1. F on O's site in amorphous InGaZnO4 (cooled at 3 K/ps), mean over sites: r2SCAN meta-GGA (remark: a learned potential made the glass; not checked against measurements) energy change on filling the oxygen vacancy from ½F2 (charge 0 before and +1 after, Fermi level at the conduction band edge, negative if favourable) -4.73 eV, energy change on filling the oxygen vacancy from ½F2 (charge +2 before and +1 after, Fermi level at the conduction band edge, negative if favourable) -4.62 eV
2. a-InGaZnO (In:Ga:Zn = 1:1:2) with one O atom replaced by F, at an O site originally bonded to Zn at 1.94 Å, Zn at 2.00 Å, In at 2.12 Å, Ga at 2.14 Å: HSE06 (relaxed in HSE06) (remark: a learned potential made the glass; not checked against measurements; one site in one model; includes a lasting rearrangement of the glass) energy change on filling the oxygen vacancy from ½F2 (charge 0 before and +1 after, Fermi level at the conduction band edge, negative if favourable) -3.88 eV, energy change on filling the oxygen vacancy from ½F2 (charge +2 before and +1 after, Fermi level at the conduction band edge, negative if favourable) -5.08 eV
3. Cl on O's site in amorphous Ga-Zn oxide (Ga:Zn = 1:5), at an O site originally bonded to Ga at 1.82 Å, Zn at 1.94 Å, Zn at 2.07 Å, Zn at 2.11 Å: HSE06 hybrid DFT (remark: a learned potential made the glass; not checked against measurements; one site in one model) energy change on filling the oxygen vacancy from ½Cl2 (charge 0 before and +1 after, Fermi level at the conduction band edge, negative if favourable) -0.86 eV, energy change on filling the oxygen vacancy from ½Cl2 (charge +2 before and +1 after, Fermi level at the conduction band edge, negative if favourable) -1.73 eV
4. fluorine substituting for oxygen in amorphous indium zinc oxide with In:Zn = 2:1, at an O site originally bonded to Zn at 2.07 Å, Zn at 2.10 Å, In at 2.17 Å, In at 2.32 Å: HSE06 (relaxed in HSE06) (remark: a learned potential made the glass; not checked against measurements; one site in one model) energy change on filling the oxygen vacancy from ½F2 (charge +2 before and +1 after, Fermi level at the conduction band edge, negative if favourable) -3.94 eV
5. a-InGaZnO (In:Ga:Zn = 3:2:1) with one O atom replaced by N, mean over sites: DD-PBE0 (remark: a learned potential made the glass; not checked against measurements, and a related check on crystals missed) energy change on filling the oxygen vacancy from ½N2 (charge 0 before and -1 after, Fermi level at the conduction band edge, negative if favourable) -0.19 eV, energy change on filling the oxygen vacancy from ½N2 (charge +2 before and -1 after, Fermi level at the conduction band edge, negative if favourable) -0.78 eV
6. chlorine substituting for oxygen in amorphous gallium zinc oxide with Ga:Zn = 1:1, at an O site originally bonded to Ga at 1.83 Å, Ga at 1.84 Å, Zn at 1.98 Å: HSE06 (relaxed in HSE06) (remark: a learned potential made the glass; not checked against measurements; one site in one model) energy change on filling the oxygen vacancy from ½Cl2 (charge 0 before and +1 after, Fermi level at the conduction band edge, negative if favourable) -1.16 eV, energy change on filling the oxygen vacancy from ½Cl2 (charge +2 before and +1 after, Fermi level at the conduction band edge, negative if favourable) -3.17 eV
7. a-InGaZnO (In:Ga:Zn = 3:1:2) with one O atom replaced by F, at an O site originally bonded to Ga at 1.95 Å, In at 2.08 Å, In at 2.19 Å, In at 2.27 Å: DD-PBE0 (remark: a learned potential made the glass; not checked against measurements; one site in one model) energy change on filling the oxygen vacancy from ½F2 (charge 0 before and +1 after, Fermi level at the conduction band edge, negative if favourable) -3.00 eV, energy change on filling the oxygen vacancy from ½F2 (charge +2 before and +1 after, Fermi level at the conduction band edge, negative if favourable) -5.00 eV
8. chlorine substituting for oxygen in amorphous indium zinc oxide with In:Zn = 1:2, at an O site originally bonded to Zn at 2.02 Å, Zn at 2.04 Å, In at 2.09 Å, In at 2.16 Å: HSE06 hybrid DFT (remark: a learned potential made the glass; not checked against measurements; one site in one model) energy change on filling the oxygen vacancy from ½Cl2 (charge 0 before and +1 after, Fermi level at the conduction band edge, negative if favourable) -1.67 eV, energy change on filling the oxygen vacancy from ½Cl2 (charge +2 before and +1 after, Fermi level at the conduction band edge, negative if favourable) -1.13 eV
9. F on O's site in amorphous In-Ga oxide (In:Ga = 1:1), at an O site originally bonded to Ga at 1.82 Å, Ga at 2.01 Å, In at 2.16 Å, In at 2.20 Å: DD-PBE0 (remark: a learned potential made the glass; not checked against measurements; one site in one model) energy change on filling the oxygen vacancy from ½F2 (charge 0 before and +1 after, Fermi level at the conduction band edge, negative if favourable) -3.83 eV, energy change on filling the oxygen vacancy from ½F2 (charge +2 before and +1 after, Fermi level at the conduction band edge, negative if favourable) -4.03 eV
10. single N-for-O substitution in amorphous-phase Ga2O3, at an O site originally bonded to Ga at 1.82 Å, Ga at 1.84 Å, Ga at 1.89 Å: HSE06 (relaxed in HSE06) (remark: a learned potential made the glass; not checked against measurements, and a related check on crystals missed; one site in one model) energy change on filling the oxygen vacancy from ½N2 (charge 0 before and -1 after, Fermi level at the conduction band edge, negative if favourable) -0.87 eV, energy change on filling the oxygen vacancy from ½N2 (charge +2 before and -1 after, Fermi level at the conduction band edge, negative if favourable) -2.19 eV
11. a-InGaZnO (In:Ga:Zn = 3:1:1) with one O atom replaced by N, at an O site originally bonded to Zn at 2.07 Å, In at 2.12 Å, In at 2.16 Å, In at 2.22 Å: HISS (remark: a learned potential made the glass; not checked against measurements, and a related check on crystals missed; one site in one model) energy change on filling the oxygen vacancy from ½N2 (charge 0 before and -1 after, Fermi level at the conduction band edge, negative if favourable) -0.70 eV, energy change on filling the oxygen vacancy from ½N2 (charge +2 before and -1 after, Fermi level at the conduction band edge, negative if favourable) -1.32 eV
12. a-InGaZnO (In:Ga:Zn = 2:3:1) with one O atom replaced by F, at an O site originally bonded to Ga at 1.87 Å, In at 2.12 Å, In at 2.14 Å: HISS (remark: a learned potential made the glass; not checked against measurements; one site in one model) energy change on filling the oxygen vacancy from ½F2 (charge 0 before and +1 after, Fermi level at the conduction band edge, negative if favourable) -4.43 eV, energy change on filling the oxygen vacancy from ½F2 (charge +2 before and +1 after, Fermi level at the conduction band edge, negative if favourable) -5.07 eV
13. F on O's site in amorphous In-Ga-Zn oxide (In:Ga:Zn = 5:1:6), mean over sites: HSE06 hybrid DFT (remark: a learned potential made the glass; not checked against measurements; the sites that gave a value needn't be typical) energy change on filling the oxygen vacancy from ½F2 (charge +2 before and +1 after, Fermi level at the conduction band edge, negative if favourable) -4.17 eV
14. F on O's site in amorphous In-Ga oxide (In:Ga = 1:2), at an O site originally bonded to Ga at 1.84 Å, In at 2.11 Å, In at 2.19 Å: DD-PBE0 (remark: a learned potential made the glass; not checked against measurements; one site in one model) energy change on filling the oxygen vacancy from ½F2 (charge 0 before and +1 after, Fermi level at the conduction band edge, negative if favourable) -3.52 eV, energy change on filling the oxygen vacancy from ½F2 (charge +2 before and +1 after, Fermi level at the conduction band edge, negative if favourable) -5.81 eV
15. a-InGaZnO (In:Ga:Zn = 4:1:1) with one O atom replaced by F, at an O site originally bonded to Ga at 1.98 Å, In at 2.11 Å, In at 2.23 Å, In at 2.43 Å: HSE06 hybrid DFT (remark: a learned potential made the glass; not checked against measurements; one site in one model) energy change on filling the oxygen vacancy from ½F2 (charge +2 before and +1 after, Fermi level at the conduction band edge, negative if favourable) -4.24 eV
16. F on O's site in amorphous In-Ga-Zn oxide (In:Ga:Zn = 1:3:2), at an O site originally bonded to Ga at 1.82 Å, Zn at 1.99 Å, Zn at 2.00 Å, Zn at 2.02 Å: DD-PBE0 (remark: a learned potential made the glass; not checked against measurements; one site in one model) energy change on filling the oxygen vacancy from ½F2 (charge 0 before and +1 after, Fermi level at the conduction band edge, negative if favourable) -3.87 eV, energy change on filling the oxygen vacancy from ½F2 (charge +2 before and +1 after, Fermi level at the conduction band edge, negative if favourable) -5.21 eV